First-principles data

Ta at the [1-100](11-24) STGB in hcp Ru (tilt axis [1-100], boundary plane (11-24)), 1 solute atom per 0.65 nm² by RPBE (remark: only its sign in r2SCAN was checked against measurements) -> ΔW_sep per solute atom (Rice-Wang), solute at the most stable site of either fracture surface, negative for embrittlement -0.02 eV
S at the Σ7 (321)[-111] symmetric tilt grain boundary in bcc Mo, one solute atom per 0.93 nm² by RPBE (remark: only its sign in r2SCAN was checked against measurements) -> ΔW_sep per solute atom (Rice-Wang), solute at the most stable site of either fracture surface, negative for embrittlement -2.05 eV
F segregant at the coincidence interface between Cu(111) and β-Si₃N₄(0001), A = 0.50 nm² per solute, coincidence lattice of 9:1 surface meshes, azimuthal rotation 0°, Si₃N₄ strained by -0.3% and -0.3% by r2SCAN (remark: this method missed its lab check; an idealized interface, with no sites tried inside the Si3N4; the conductor would break within itself first; the fracture surfaces are metastable) -> ΔW_sep per solute atom (Rice-Wang), solute on the Cu fracture surface, negative for embrittlement -0.21 eV, change in work of separation per unit area (solute on the Cu fracture surface) -0.07 J/m²
interstitial H at the Σ7 (321)[-111] symmetric tilt grain boundary in CsCl-type NiAl, 1 solute atom per 0.92 nm² by PBEsol (remark: not checked against measurements) -> ΔW_sep per solute atom (Rice-Wang), solute at the most stable site of either fracture surface, negative for embrittlement -0.61 eV